h-BN (P6_3/mmc, #194), complex formed by carbon at the nitrogen position and beryllium at the boron position (C(N)–Be(B)), at the measured lattice, charge +1, spin 1/2, about Cs symmetry, nucleus: B with 2 N at 1.43 to 1.44 Å and 1 C at 1.53 Å, 2.94 Å from the atom with the most spin, mean of 2 alike by DFT-HSE06 (remark: in a test radical the isotropic part was over 25% off the all-electron value) => isotropic ¹¹B hyperfine coupling constant 10.1 MHz, dipolar hyperfine coupling T of ¹¹B (A∥ = a_iso + 2T) -1.47 MHz